{"formula": "CNb3Re2", "sg": "P4132, #213", "xc": "r²SCAN", "magnetic moment [μB per atom]": 0.0}